Calculated properties

When Se replacing I (site 2 of 4) in molybdenum triiodide (Pmmn, No. 59) (1 in 24) is calculated with RS-DDH (remark: doubtful: the cell may not be fully relaxed), the maximum spin magnetic moment on a single atom is 2.299 μB.
We ran hybrid DFT (HSE06) on the (001) surface of Sr2CuP2O8 (C2/m) (6.3 Å film) (remark: not the ground state) and found that its maximum spin magnetic moment on a single atom is 0.765 μB.